{"formula": "bismuthinite (Bi2S3)", "sg": "Pnma", "case": "-2.4% uniaxial strain along [001], other dimensions held", "xc": "r2SCAN+D3(BJ)", "mean nearest-neighbor separation [Å]": 2.665, "minimum distance from Bi to its nearest neighbors [Å]": 2.621, "longest Bi bond length in the first coordination shell [Å]": 3.360}
{"formula": "In₆AlP₇ (indium aluminum phosphide)", "sg": "I-4m2", "xc": "PET-MAD-S 1.6 (machine-learned potential)", "min. optical phonon freq. at Γ (imag. as negative) [cm-1]": 43.88, "mean κ_lat (T = 300 K) [W/m·K]": 31.09, "κ_lat ⊥ c at room temperature [W/m·K]": 36.41, "isotopically pure lattice thermal conductivity κ_pure at room temperature, averaged over x, y and z [W/m·K]": 31.22}
{"formula": "ZnY₃N (zinc yttrium nitride)", "sg": "Pmmm", "xc": "DFT (PBEsol)", "cell volume per atom [Å3/atom]": 20.9}
{"formula": "La₂NiZn intermetallic", "sg": "Amm2", "case": "at 6 gigapascals", "xc": "DFT (PBEsol)", "average DOS within approximately ±0.2 eV of the Fermi level [states/eV per atom]": 0.982, "Fermi velocity averaged over the Fermi surface [10⁵ m/s]": 2.820}
{"formula": "PtNi₅ intermetallic", "sg": "P-6m2", "xc": "PBEsol+SOC", "magnetic moment [μ_B/atom]": 0.60}
{"formula": "Cu4Zn2Si2Se7S", "sg": "Pm", "xc": "PET-OMAD-S (machine-learned potential)", "Hill shear modulus [GPa]": 30.89, "isotropic Young's modulus in the Voigt–Reuss–Hill (VRH) scheme [GPa]": 80.97, "highest Γ-point phonon frequency of the simulation cell [cm-1]": 450.4, "mixing energy relative to Cu₂ZnSiS₄ and Cu₂ZnSiSe₄ in the Pmn21 structure [meV/atom]": 0.325, "Poisson's ratio (Voigt–Reuss–Hill average)": 0.310, "v_L (polycrystal) [km s⁻¹]": 4.628}
{"formula": "Ag2CdGeSeTe3", "sg": "Cm", "case": "+1% uniaxial strain along [100]", "xc": "MACE-MPA-0 (machine-learned potential)", "remark": "without LO-TO splitting", "ω_max(Γ) [cm-1]": 199}
{"formula": "La₂Cu₃Ge (lanthanum copper germanide)", "sg": "Pmm2", "case": "cell parameters taken from La₂Zn₃Ge", "xc": "r2SCAN+SOC", "average DOS within approximately ±0.2 eV of the Fermi level [states/eV per atom]": 0.563}
{"formula": "TiNb₂Cr intermetallic", "sg": "P4/mmm", "xc": "WC", "average DOS within approximately ±0.2 eV of the Fermi level [states/eV per atom]": 1.498, "Fermi velocity averaged over the Fermi surface [10⁵ m/s]": 3.451}
{"formula": "In₃B₂As₅", "sg": "I-4m2", "xc": "r2SCAN+rVV10", "average DOS within approximately ±0.2 eV of the Fermi level [states/eV per atom]": 0.047}
{"formula": "Mg2CdSn2Te5", "sg": "R3m", "xc": "DFT (PBEsol)", "remark": "without LO-TO splitting", "ω_max(Γ) [cm-1]": 254}
{"formula": "Mo₂AuC (molybdenum gold carbide)", "sg": "P6₃/mmc", "case": "cell parameters taken from Nb₂AuC", "xc": "HISS", "calculated VBM–CBM gap [eV]": 0.00}